Computed values

r²SCAN run on GdCd3 in P63/mmc finished: 450 nm reflectance = 52 %, 550 nm reflectance = 60 %, 633 nm reflectance = 59 %, 650 nm reflectance = 59 %
r²SCAN run on YPdAl2 in Cmcm finished: 450 nm reflectance = 53 %, 550 nm reflectance = 53 %, 633 nm reflectance = 58 %, 650 nm reflectance = 59 %
r²SCAN run on Al1 Co1 Ni1 V1 in F-43m, cubic finished: 450 nm reflectance = 48 %, 550 nm reflectance = 55 %, 633 nm reflectance = 53 %, 650 nm reflectance = 52 %
r²SCAN run on Cu1 Sc4 Zr1 in P4/mmm, tetragonal finished: 450 nm reflectance = 45 %, 550 nm reflectance = 48 %, 633 nm reflectance = 57 %, 650 nm reflectance = 57 %
r²SCAN run on Ho1 Ni2 P2 in I4/mmm, tetragonal finished: 450 nm reflectance = 43 %, 550 nm reflectance = 43 %, 633 nm reflectance = 47 %, 650 nm reflectance = 49 %
r²SCAN run on Cu1 Ga2 Ni3 in P-3m1, trigonal finished: 450 nm reflectance = 40 %, 550 nm reflectance = 51 %, 633 nm reflectance = 56 %, 650 nm reflectance = 56 %
r²SCAN run on Ag4 Sn4 Y3 in Immm, orthorhombic finished: 450 nm reflectance = 50 %, 550 nm reflectance = 49 %, 633 nm reflectance = 49 %, 650 nm reflectance = 49 %
r²SCAN run on As2 Ba1 Cu2 La1 in P-3m1, trigonal finished: 450 nm reflectance = 38 %, 550 nm reflectance = 43 %, 633 nm reflectance = 48 %, 650 nm reflectance = 47 %
r²SCAN run on Pt1 Si2 Sr1 in Cmcm, orthorhombic finished: 450 nm reflectance = 38 %, 550 nm reflectance = 43 %, 633 nm reflectance = 46 %, 650 nm reflectance = 46 %
r²SCAN run on Ir1 Mg5 Pd4 in P4/mmm, tetragonal finished: 450 nm reflectance = 55 %, 550 nm reflectance = 60 %, 633 nm reflectance = 67 %, 650 nm reflectance = 69 %
r2SCAN+rVV10 run on As1 Ni2 Se3 in P-3m1, trigonal finished: 450 nm reflectance = 61 %, 550 nm reflectance = 63 %, 633 nm reflectance = 62 %, 650 nm reflectance = 62 %
r²SCAN run on Co2 In1 La6 in C2/m, monoclinic finished: 450 nm reflectance = 58 %, 550 nm reflectance = 59 %, 633 nm reflectance = 60 %, 650 nm reflectance = 59 %
r²SCAN run on Cu1 Ni4 Sb1 in C2/m, monoclinic finished: 450 nm reflectance = 50 %, 550 nm reflectance = 52 %, 633 nm reflectance = 56 %, 650 nm reflectance = 58 %
r²SCAN run on Sc6Ga2CO in Fm-3m finished: 450 nm reflectance = 49 %, 550 nm reflectance = 46 %, 633 nm reflectance = 53 %, 650 nm reflectance = 52 %
r²SCAN run on ordered Ba0.5Ca0.5Zn in Amm2, orthorhombic finished: 450 nm reflectance = 46 %, 550 nm reflectance = 59 %, 633 nm reflectance = 59 %, 650 nm reflectance = 61 %
r²SCAN run on Al1 Au11 Ca1 in C2/m, monoclinic finished: 450 nm reflectance = 52 %, 550 nm reflectance = 67 %, 633 nm reflectance = 73 %, 650 nm reflectance = 73 %
r²SCAN run on ordered ScMgIn0.5Ga0.5 in P-6m2, hexagonal finished: 450 nm reflectance = 43 %, 550 nm reflectance = 42 %, 633 nm reflectance = 53 %, 650 nm reflectance = 55 %
r²SCAN run on Ca3 N8 Ta3 V1 in R-3m, rhombohedral finished: 450 nm reflectance = 31 %, 550 nm reflectance = 28 %, 633 nm reflectance = 25 %, 650 nm reflectance = 25 %
r²SCAN run on Al1 Ni1 Pt1 Ti1 in F-43m, cubic finished: 450 nm reflectance = 48 %, 550 nm reflectance = 47 %, 633 nm reflectance = 42 %, 650 nm reflectance = 39 %
r²SCAN run on As1 Bi2 Rh3 in Cmc21, orthorhombic finished: 450 nm reflectance = 53 %, 550 nm reflectance = 53 %, 633 nm reflectance = 53 %, 650 nm reflectance = 54 %
r²SCAN run on Ag1 Ca2 Cu3 Ge4 in P-4m2, tetragonal finished: 450 nm reflectance = 32 %, 550 nm reflectance = 60 %, 633 nm reflectance = 72 %, 650 nm reflectance = 73 %
r²SCAN run on Cu2 Ni5 Sb1 in I4/mmm, tetragonal finished: 450 nm reflectance = 53 %, 550 nm reflectance = 61 %, 633 nm reflectance = 65 %, 650 nm reflectance = 66 %
r²SCAN run on Bi2 Rh1 Zr4 in I4/mcm, tetragonal finished: 450 nm reflectance = 43 %, 550 nm reflectance = 46 %, 633 nm reflectance = 50 %, 650 nm reflectance = 50 %
r²SCAN run on Ca4 Ni1 Zn3 in Pmm2, orthorhombic finished: 450 nm reflectance = 59 %, 550 nm reflectance = 66 %, 633 nm reflectance = 67 %, 650 nm reflectance = 67 %
r²SCAN run on Cu2 In1 Sr5 in I4/mcm, tetragonal finished: 450 nm reflectance = 52 %, 550 nm reflectance = 62 %, 633 nm reflectance = 59 %, 650 nm reflectance = 60 %
r²SCAN run on Zr6IrPd5 in Immm finished: 450 nm reflectance = 34 %, 550 nm reflectance = 54 %, 633 nm reflectance = 65 %, 650 nm reflectance = 66 %
r²SCAN run on B1 Pd2 Ru1 Y1 in P4/mmm, tetragonal finished: 450 nm reflectance = 53 %, 550 nm reflectance = 56 %, 633 nm reflectance = 52 %, 650 nm reflectance = 51 %
r²SCAN run on Sr3ZnIn2 in Cmmm finished: 450 nm reflectance = 59 %, 550 nm reflectance = 61 %, 633 nm reflectance = 61 %, 650 nm reflectance = 62 %
r²SCAN run on MgRuZn6 in C2/m finished: 450 nm reflectance = 62 %, 550 nm reflectance = 56 %, 633 nm reflectance = 55 %, 650 nm reflectance = 55 %
r²SCAN run on C4 Nb3 Sc1 in Cmmm, orthorhombic finished: 450 nm reflectance = 43 %, 550 nm reflectance = 38 %, 633 nm reflectance = 34 %, 650 nm reflectance = 33 %
r²SCAN run on La5Cu4GaAl15 in I4mm finished: 450 nm reflectance = 57 %, 550 nm reflectance = 58 %, 633 nm reflectance = 60 %, 650 nm reflectance = 60 %
r²SCAN run on Ce1 Co3 Pu4 in P4/mbm, tetragonal finished: 450 nm reflectance = 60 %, 550 nm reflectance = 60 %, 633 nm reflectance = 62 %, 650 nm reflectance = 62 %